Computed values

- oxidative addition reaction Rh(Me-amd)(CO)2(g) + HBr(g) → RhH(Me-amd)Br(CO)2(g), Me-amd: N,N'-dimethylacetamidinate: ωB97X-D3(BJ) Hirshfeld charge of Rh in the first reactant 0.22 e, d(Br–H) of the reacting bond in the second reactant 1.42 angstrom, Br–H Mayer bond order in the second reactant (reacting bond) 0.99, q_Hirshfeld(Br) in reactant 2 -0.10 e
- amorphous In-Ga-Zn oxide (In:Ga:Zn = 1:4:1), O atom (bonded to 3 Ga; 2.88 Å from the defect) at an O vacancy (charge +2; the missing O was bonded to 3 Ga; nearest metals Ga at 2.4 Å, Ga at 2.7 Å, Ga at 2.9 Å, Ga at 3.3 Å and Ga at 3.5 Å): DFT (r2SCAN) (remark: such values missed their lab check; a learned potential made the glass) electric quadrupole coupling constant C_Q of the O-17 nucleus 4.68 MHz, ηQ 0.36
- reaction 5 Ta(CH3)3Cl2(g) + 25/3 NH3(g) → Ta5N6(s) + 7/6 N2(g) + 15 CH4(g) + 10 HCl(g): r²SCAN+rVV10//rev-vdW-DF2 (remark: this method missed its lab check, putting depositions too far uphill) ΔEel for the reaction -10.72 eV, ΔG_rxn (200 °C, each gas at 1 bar) -17.74 eV, ΔG_rxn (300 °C, each gas at 1 bar) -18.92 eV, ΔG_rxn (400 °C, each gas at 1 bar) -20.09 eV
- amorphous Ga-Zn oxide (Ga:Zn = 1:5), O atom (neighbours Zn at 1.89 Å (which has 2 O), Zn at 2.00 Å (4 O), Zn at 2.02 Å (4 O), Zn at 2.04 Å (4 O); 3.28 Å from the defect) at an O vacancy holding one H (charge 0; as H on metal; the missing O was bonded to 4 Zn; nearest metals Zn at 1.9 Å, Zn at 2.0 Å, Zn at 2.1 Å, Zn at 2.4 Å and Zn at 3.6 Å): DFT (r2SCAN) (remark: not checked against measurements; a learned potential made the glass; this form is never the stable one in HSE06) ¹⁷O isotropic hyperfine coupling constant -39.0 MHz, principal value of A(¹⁷O) with the smallest magnitude -29.7 MHz, intermediate-magnitude principal value of the ¹⁷O hyperfine tensor -29.8 MHz, largest-magnitude principal value of the ¹⁷O hyperfine tensor -57.5 MHz